Simulation summary

compound	case	method	remark	result
clean (0001) surface of β-Si3N4	F atom (in F4W; bonded to W; one of 3 alike) of reacted WF6 (split into F4W (on N and Si) and 2 × F (on Si)), θ = 0.67 nm⁻²	r2SCAN+rVV10	the surface is metastable, as it has a lower form; other products may be lower	bond length F-W 1.82 Å; height above the adsorbate-free surface's top heavy atom 2.4 Å
adsorbate-free Mo (110) facet	F atom (in F5W; bonded to W, and to Mo of the surface; one of 4 alike) of the adsorbed product of the step WF6 → WF5* + F*, θ = 0.89 nm⁻²	r2SCAN+rVV10	the product may have lower forms	bond length F-W 1.98 Å; bond length F-Mo (to the surface) 2.19 Å; height above the adsorbate-free surface's top heavy atom 2.3 Å
silanol-terminated SiO2 (α-cristobalite, (101) face) with 4.9 single ≡Si–OH sites per nm²	F atom (in F4HOW; bonded to W; one of 4 alike) of the adsorbed product of the step O-WF5* + H2O → O-WF4(OH)* + HF (earlier: WF6 binds at O-H and loses F as HF), θ = 0.61 nm⁻²	r2SCAN+rVV10	the product may have lower forms	bond length F-W 1.85 Å; height above the adsorbate-free surface's top heavy atom 3.5 Å
hydroxylated (-111) surface of monoclinic HfO2 with 2.3 terminal and 2.3 bridging OH groups per nm²	F atom (bonded to W, and to Hf of the surface; one of 3 alike) of intact adsorbed WF6, θ = 0.76 nm⁻²	r2SCAN+rVV10	-	bond length F-W 2.15 Å; bond length F-Hf (to the surface) 2.14 Å; height above the adsorbate-free surface's top heavy atom -0.2 Å